Simulation summary

| Compound | Symmetry | System | Functional | Volume [Å³/atom] |
|---|---|---|---|---|
| CoCr₈ | I4/mmm | under uniaxial strain of +2.4% in the [100] direction | GGA-PBEsol | 11.2 |
| BaPbHgO2Cl2 | Cm | - | MACE-MPA-0+D3(BJ) (machine-learned potential) | 23.7 |